{"formula": "ScRhZn4", "sg": "F-43m, #216", "case": "neutral scandium-site vacancy (VSc), periodic cell with 24 atoms", "xc": "r2SCAN", "mean outward NN displacement Δr around the defect [Å]": -0.012, "maximum displacement of a host atom from its unrelaxed position [Å]": 0.130}
{"formula": "VCuZn6", "sg": "P4/mmm, #123", "case": "neutral vanadium-site vacancy (v_V), periodic cell with 32 atoms", "xc": "r2SCAN", "remark": "doubtful", "mean outward NN displacement Δr around the defect [Å]": -0.038, "maximum displacement of a host atom from its unrelaxed position [Å]": 0.057}
{"formula": "CaBi2O6", "sg": "P42/mnm, #136", "case": "neutral bismuth-site vacancy (VBi), periodic cell with 36 atoms", "xc": "r2SCAN", "mean outward NN displacement Δr around the defect [Å]": 0.071, "maximum displacement of a host atom from its unrelaxed position [Å]": 0.837}
{"formula": "Hf2Zr2C3", "sg": "P-1, #2", "case": "neutral zirconium-on-hafnium antisite defect (ZrHf), periodic cell with 28 atoms", "xc": "r2SCAN", "mean outward NN displacement Δr around the defect [Å]": 0.018, "maximum displacement of a host atom from its unrelaxed position [Å]": 0.020}
{"formula": "Mg2MnNi3", "sg": "P63/mmc, #194", "case": "neutral manganese-site vacancy (VMn), periodic cell with 36 atoms", "xc": "r2SCAN", "mean outward NN displacement Δr around the defect [Å]": -0.011, "maximum displacement of a host atom from its unrelaxed position [Å]": 0.052}
{"formula": "MnFe3Ni8", "sg": "F222, #22", "case": "neutral manganese-on-iron antisite defect (MnFe) (next to 12 Ni), periodic cell with 36 atoms", "xc": "PBEsol", "mean outward NN displacement Δr around the defect [Å]": 0.013, "maximum displacement of a host atom from its unrelaxed position [Å]": 0.015}
{"formula": "gillardite (H6Cu3NiO6Cl2)", "case": "neutral copper-site vacancy (VCu), periodic cell with 36 atoms", "xc": "r2SCAN", "mean outward NN displacement Δr around the defect [Å]": 0.269, "maximum displacement of a host atom from its unrelaxed position [Å]": 0.432}
{"formula": "ordered Cd0.25Zn0.75Se", "sg": "R3m, #160", "case": "neutral zinc-on-cadmium antisite defect (ZnCd), periodic cell with 32 atoms", "xc": "r2SCAN", "mean outward NN displacement Δr around the defect [Å]": -0.145, "maximum displacement of a host atom from its unrelaxed position [Å]": 0.194}
{"formula": "Sc2Fe3Ir", "sg": "R-3m, #166", "case": "neutral iron-on-scandium antisite defect (FeSc), periodic cell with 24 atoms", "xc": "r2SCAN", "mean outward NN displacement Δr around the defect [Å]": -0.032, "maximum displacement of a host atom from its unrelaxed position [Å]": 0.084}
{"formula": "In5N2PAs2", "sg": "Imm2", "case": "neutral In vacancy (next to 3 N), 30-atom cell", "xc": "r2SCAN", "remark": "doubtful: the result may have an error that comes from the set-up or the analysis", "mean outward NN displacement Δr around the defect [Å]": 0.436}
{"formula": "CuZn2WO6", "sg": "P1, #1", "case": "neutral zinc-site vacancy (VZn) (5-fold site), periodic cell with 30 atoms", "xc": "r2SCAN", "mean outward NN displacement Δr around the defect [Å]": 0.125, "maximum displacement of a host atom from its unrelaxed position [Å]": 0.997}
{"formula": "AuInSb", "sg": "F-43m, #216", "case": "neutral antimony-on-gold antisite defect (SbAu), periodic cell with 48 atoms", "xc": "r2SCAN", "mean outward NN displacement Δr around the defect [Å]": 0.193, "maximum displacement of a host atom from its unrelaxed position [Å]": 0.276}
{"formula": "La2Pt3InSi4", "sg": "P-4m2, #115", "case": "neutral lanthanum-site vacancy (VLa), periodic cell with 30 atoms", "xc": "r2SCAN", "mean outward NN displacement Δr around the defect [Å]": -0.026, "maximum displacement of a host atom from its unrelaxed position [Å]": 0.140}
{"formula": "PtAgCu6", "sg": "P4/mmm, #123", "case": "neutral silver-site vacancy (VAg), periodic cell with 32 atoms", "xc": "r2SCAN", "mean outward NN displacement Δr around the defect [Å]": -0.073, "maximum displacement of a host atom from its unrelaxed position [Å]": 0.108}
{"formula": "Mo2Al", "sg": "P-3m1, #164", "case": "neutral molybdenum-site vacancy (VMo), periodic cell with 27 atoms", "xc": "r2SCAN", "mean outward NN displacement Δr around the defect [Å]": -0.008, "maximum displacement of a host atom from its unrelaxed position [Å]": 0.090}
{"formula": "ordered Cd0.25Zn0.75S0.5Te0.5", "sg": "P3m1, #156", "case": "neutral zinc-site vacancy (VZn) (next to 4 Te), periodic cell with 32 atoms", "xc": "r2SCAN", "mean outward NN displacement Δr around the defect [Å]": -0.174, "maximum displacement of a host atom from its unrelaxed position [Å]": 0.200}
{"formula": "Zr2Pd4ZnAl", "sg": "P-3m1, #164", "case": "neutral zinc-site vacancy (VZn), periodic cell with 72 atoms", "xc": "r2SCAN", "mean outward NN displacement Δr around the defect [Å]": -0.079, "maximum displacement of a host atom from its unrelaxed position [Å]": 0.082}
{"formula": "ordered Hf0.125Ti0.875N", "sg": "Cmmm, #65", "case": "neutral titanium-site vacancy (VTi) (site 3 of 4), periodic cell with 32 atoms", "xc": "r2SCAN", "mean outward NN displacement Δr around the defect [Å]": 0.071, "maximum displacement of a host atom from its unrelaxed position [Å]": 0.094}
{"formula": "Sn2Si6C7Ge", "sg": "R3m, #160", "case": "neutral tin-site vacancy (VSn) (site 1 of 2), periodic cell with 48 atoms", "xc": "r2SCAN", "mean outward NN displacement Δr around the defect [Å]": -0.065, "maximum displacement of a host atom from its unrelaxed position [Å]": 0.140}
{"formula": "Ga3Al3PAs5", "sg": "P1, #1", "case": "neutral gallium-on-aluminum antisite defect (GaAl) (site 2 of 3), periodic cell with 24 atoms", "xc": "r2SCAN", "mean outward NN displacement Δr around the defect [Å]": 0.003, "maximum displacement of a host atom from its unrelaxed position [Å]": 0.005}
{"formula": "Ga3PAsSb", "sg": "P1, #1", "case": "neutral phosphorus-site vacancy (VP) (site 1 of 2), periodic cell with 24 atoms", "xc": "r2SCAN", "mean outward NN displacement Δr around the defect [Å]": -0.139, "maximum displacement of a host atom from its unrelaxed position [Å]": 0.719}
{"formula": "In2Ga2Al3N7", "sg": "R3m, #160", "case": "neutral nitrogen-site vacancy (VN) (site 4 of 7), periodic cell with 42 atoms", "xc": "r2SCAN", "mean outward NN displacement Δr around the defect [Å]": -0.058, "maximum displacement of a host atom from its unrelaxed position [Å]": 0.209}
{"formula": "V3P", "sg": "Pm-3n", "case": "neutral P vacancy, 32-atom cell", "xc": "r2SCAN", "mean outward NN displacement Δr around the defect [Å]": 0.032, "maximum displacement of a host atom from its unrelaxed position [Å]": 0.033}
{"formula": "YWO4", "sg": "Cmmm, #65", "case": "neutral oxygen-site vacancy (VO) (3-fold site), periodic cell with 24 atoms", "xc": "r2SCAN", "remark": "doubtful: the result may have an error that comes from the set-up or the analysis", "mean outward NN displacement Δr around the defect [Å]": 0.345}